Computed values

[HSE06 hybrid DFT] Ca-substituted wurtzite ZnS (4.17% cation-site substitution), stress-free, one quasi-random Zn46Ca2S48 cell (remark: this method missed its lab check): theoretical energy band gap (counting any defect levels) = 3.36 eV
[HISS] Si_i point defect near the SiO₂-on-Si₃N₄ interface, 2.3 Å into the amorphous Si3N4 from interface 1, bonded to 2 N at charge +2, bonded to 1 N + 3 Si at charge -2 (remark: one site in one model; its rebonding leaves an atom further out short of a bond; the same calculation in HSE06 missed its lab check): defect level (+1/0) above E_V of a-Si₃N₄ = 3.02 eV
[RPBE//rev-vdW-DF2] reaction Al(C₂H₅)(dmap)* → Al(C₂H₅)* + dmap* on Al-terminated Ni₂Al₃(101̄1), dmap: 1-dimethylamino-2-propoxide (remark: DFT didn't follow the whole path): reaction barrier measured from the adsorbed reactant = 0.82 eV
[r²SCAN+rVV10] initially bare 4H-SiC(112̄0) after adsorption of 14.9 O per nm², reaction 1/2 O2(g) → O(surface), 1.07 nm² cell (remark: this method missed its lab check on metals; a lower structure may exist; a rebuilt layer, which a real surface needn't reach): average ΔE of reaction over the coverage range from zero to the present coverage = -3.98 eV, mean energy of reaction for raising the coverage from 7.5 per nm² to this value = -3.54 eV
[rev-vdW-DF2] reaction Ru(C2H5)Cp(CO)2* + H* → Ru(C2H5)(CO)2* + CpH* on Ru(10-15) precovered with 11.8 H per nm², 1.69 nm² cell (remark: this method missed its lab check on clean surfaces' barriers; only an estimate, as no saddle converged; it binds differently on the clean surface; the clean surface's cell may differ in width; the clean surface's value is doubtful): TS energy shift, covered minus clean surface, gas-referenced = 2.70 eV
[PBEsol on r²SCAN geometries] amorphous MoN with one added Re atom, relaxed from the largest voids, mean over sites (remark: not checked against measurements; a learned potential made the glass; the glass settled further at some sites): solution energy relative to bulk Re = 0.74 eV
[r²SCAN+rVV10] uncovered (111) face of iridium, C atom (bonded to 3 H and C; one of 4 alike) of intact adsorbed Hf(NEtMe)4, coverage 0.63 per nm²: length of the C–H bond = 1.09 angstrom, bond distance R(C–C) = 1.53 angstrom, z − z(top heavy atom of the adsorbate-free surface) = 6.3 angstrom
[r²SCAN on r²SCAN+rVV10 geometries] uncovered (110) face of tungsten, N atom (bonded to 2 C and Si) of intact adsorbed SiH3(NiPr2), coverage 0.88 per nm² (remark: partly dissociated, with a bond stretched by over 18%; at best metastable, as a reacted form is lower): net Bader charge of the nitrogen atom in the ground state = -1.55 e, atoms-in-molecules (AIM) charge on N with the core vacancy present and its charge counted = -1.33 e, adsorbate Bader electron gain in the core-hole state (overstates charge transfer) = 0.55
[r2SCAN meta-GGA] Ar impurity at the bcc-Mo Σ13(431)[1̄11] STGB, one solute atom per 1.01 nm² (remark: this method missed its lab check): E_seg at the most favorable segregation site, relative to a substitutional site in bulk Mo (negative if bound) = -1.92 eV
[DFT (PBEsol)] H_1 on Rh(110) (remark: the same calculation in r2SCAN+rVV10 missed its lab check on barriers): E_a for hopping along the fast-diffusion direction = 0.130 eV
[r²SCAN ΔSCF on r²SCAN+rVV10 geometries] a-HfO₂ (6.7 OH/nm²), Si atom (in CH3Cl2Si; bonded to C and 2 Cl, and to O of the surface) of reacted SiMeCl3 (split into CH3Cl2Si (on O) and Cl (on Hf)), coverage 0.84 per nm² (remark: its lab check passed, but had no case like this; one small patch, and a learned potential made the glass; other products may be lower): Si 2p3/2 binding energy (referenced to the vacuum level of the adsorbate-free surface, calibrated to one measured line) = 107.28 eV
[r2SCAN meta-GGA] w-aluminum nitride, C_N–Be_Al pair, charge +4, C1 symmetry, local vibrational mode: the 3rd highest of 3 (remark: less sure, as it changed much in a smaller cell): change in harmonic wavenumber when the defect's carbon-12 atom is replaced by carbon-13 = -3.2 cm^-1
[HSE06 hybrid DFT] a Si vacancy near the interface of SiO2 on Si(111), 4.7 Å into the Si from interface 2, at a site bonded to 4 Si (remark: one site in one model; this method missed its lab check): 29Si isotropic hyperfine interaction at the main spin-bearing atom, charge state +1 = -196.4 MHz
[DFT (PBEsol)] cobalt (Co) in #194, (0001) cleavage through a layer of substitutional Au on Co sites, 4.78 Au per nm² or 1 per 4 primitive cells of the plane, neutral cell, cut between atomic planes 1.98 Å apart: max. atomic magnetic moment (rigid opening displacement δ = 0.25 Å) = 1.71 μB, max. atomic magnetic moment (rigid opening displacement δ = 0.45 Å) = 1.74 μB, max. atomic magnetic moment (rigid opening displacement δ = 0.51 Å) = 1.74 μB, max. atomic magnetic moment (rigid opening displacement δ = 0.65 Å) = 1.75 μB, max. atomic magnetic moment (rigid opening displacement δ = 0.9 Å) = 1.76 μB, max. atomic magnetic moment (rigid opening displacement δ = 1.4 Å) = 1.77 μB
[harmonic transition-state theory on rev-vdW-DF2] reaction Al(EtCp)(CH3)2* → Al(CH3)2* + (EtCp)* on Al/Ru-terminated RuAl(110) (remark: this method missed its lab check on barriers; further bonds break past the saddle): log10(k_rev/s⁻¹) at 300 °C, per site at unit coverages = 8.5, log10 of the reaction probability per gas-surface collision at 300 °C = 0.0
[PBE0-D3(BJ)/SMD//B3LYP-D4 with 12 explicit outer waters] aqueous-phase ligand substitution [La(C₂H₃O₂)(H₂O)₈]²⁺ + C₂H₃O₂⁻ → [La(C₂H₃O₂)₂(H₂O)₅]⁺ + 3 H₂O, ligand, in any protonation state: acetate (remark: the same calculation in ωB97M-V/SMD missed its lab check; the method's mean absolute error on like measurements is 3.3 log units): log10 of the association constant at 25 °C = 3.4
[r2SCAN meta-GGA] GaP (F-43m) with Si on 6.25% of the Ga sites (1.5×10²¹ cm⁻³), periodic array of neutral dopants, at the undoped r2SCAN lattice (remark: not checked against measurements; rough, as the carriers share unlike valleys): mean stress-free linear lattice strain = -0.241 %, solute lattice expansion coefficient (linear strain per solute number density) = -1.56 Å³, theoretical E_g(strained) − E_g(unstrained) for the dopant-induced lattice strain alone = -0.012 eV
[r²SCAN ΔSCF] m-HfO₂(010) between two W(110) contacts (5.6 extra O/nm²), W atom (bonded to 1 H at 1.86 Å and 10 W at 2.66 to 3.23 Å; bonded to the added H; 2.1 Å into the electrode from the electrode's outer plane) at interstitial H (3.3 Å into the electrode from the electrode's outer plane) in a stack (remark: atoms' shifts narrowly missed their lab check; one small model of the interface): Fermi-level-referenced W 4f7/2 binding energy (calibrated with one measured line) = 31.24 eV, W 4f XPS chemical shift from the mean line of the electrode interior in the defect-free stack = 0.14 eV
[PW6B95-D3(BJ)//ωB97X-D3(BJ)] gas-phase abstraction Ru(dmbd)(CO)3 + Br → Ru(CH3C(CH2)C(CH2)CH2)(CO)3 + HBr, dmbd: 2,3-dimethylbutadiene (remark: the same calculation in ωB97M-V missed its lab check on activation energies; the saddle lies below the separated products): activation enthalpy at 298 K relative to the separated reactants on the doublet surface = 7.8 kJ/mol
[r2SCAN meta-GGA] bixbyite indium oxide, Zn_In–Sn_In pair, charge 0, on the In site with 6 O at 2.13 to 2.23 Å and the In site with 6 O at 2.18 Å: average net Bader charge of 2 oxygen atoms at a distance of 1.4 Å from the defect centre = -1.29 e, Bader partial charge q on one oxygen atom lying 2.6 Å from the defect center = -1.30 e, Bader partial charge q on one oxygen atom lying 2.7 Å from the defect center = -1.28 e, average net Bader charge of 2 oxygen atoms at a distance of 2.8 Å from the defect centre = -1.29 e, average net Bader charge of 2 indium atoms at a distance of 2.9 Å from the defect centre = 1.93 e, Bader partial charge q on one oxygen atom lying 3.1 Å from the defect center = -1.28 e
[optB86b-vdW on r²SCAN geometries] RuTi in #221, Hf diffusing by the vacancy mechanism, on Ti's site, paired with a vacancy of Ti (remark: the same calculation in r2SCAN missed its lab check): diffusion activation energy at constant vacancy concentration = 2.60 eV
[transition-state theory on RPBE//r²SCAN+rVV10] fluorinated monoclinic ZrO₂(1̄11) surface at a F coverage of 18.0 nm⁻², ligand transfer F* + NbCl5 → Cl* + NbFCl4, which hands Cl to a top Zr atom (originally bonded to 5 F and 3 O), 1.33 nm² cell (remark: r2SCAN+rVV10 missed its lab check on barriers; a higher saddle may lie on the way; the starting site has a lower form; the surface is metastable, as it has a lower form): log10 of the gas-surface reaction rate per open site in s⁻¹ at 1 Torr and 150 °C, gas phase as the initial state = -16.5, log10 of the gas-surface reaction rate per open site in s⁻¹ at 1 Torr and 250 °C, gas phase as the initial state = -13.4, log10 of the gas-surface reaction rate per open site in s⁻¹ at 1 Torr and 350 °C, gas phase as the initial state = -11.3
[RPBE] copper dialuminide (CuAl₂) in #140, C16 structure, in shear on (011) along [11-1], other stresses relaxed (remark: the same calculation in r2SCAN missed its lab check): τ_ideal (true shear stress, first peak) = 7.09 GPa
[transition-state theory on ωB97M-V//r²SCAN+rVV10] α-AlF₃(112̄0) slab, ligand transfer F* + BCl3 → Cl* + BFCl2, which hands Cl to a top Al atom (originally bonded to 5 F), 1.39 nm² cell (remark: r2SCAN+rVV10 missed its lab check on barriers; a lower path may exist; the products lie above the transition state): log10 of the rate constant (s⁻¹) from the adsorbed state at 150 °C = 9.7, log10 of the rate constant (s⁻¹) from the adsorbed state at 250 °C = 10.4, log10 of the rate constant (s⁻¹) from the adsorbed state at 350 °C = 11.0